First-principles data

We ran r²SCAN+rVV10 on InSb-IV (Cmcm, No. 63) and found that its resistivity times mean free path along worst axis is 46.2 ×10⁻¹⁶ Ω m².
We ran r²SCAN+rVV10 shifted to the HSE06 gap on C$_{18}$H$_{20}$Ag$_2$N$_8$ (P$\bar{1}$, No. 2) and found that its refractive index at 589 nm (at 25° from b) is 1.63, its refractive index at 589 nm (at 40° from a) is 1.88 and its refractive index at 589 nm (at 39° from c) is 1.93.
We ran r2SCAN on scandium gold silicide (Sc$_2$AuSi$_2$) (C2/m, No. 12) and found that its plasma frequency is 3.13 eV, its rms Fermi velocity is 3.60 ×10⁵ m/s, its resistivity times mean free path is 19.9 ×10⁻¹⁶ Ω m², its lowest plasma frequency is 2.37 eV, its highest plasma frequency is 3.85 eV and its resistivity times mean free path along best axis is 13.6 ×10⁻¹⁶ Ω m².
When OsSi2 (Cmce) is calculated with r2SCAN, the mean electron mass is 0.51 m_e.